First-principles data

DFT-r2SCAN gives ScLuAl2O6 [I-42m, No. 121] a directional harmonic mean hole mass ⟨1/mh*⟩⁻¹ of 1.091 m_e. DFT-PBE gives Ba4PdO6 [R-3c] a directional harmonic mean hole mass ⟨1/mh*⟩⁻¹ of 1.410 m_e.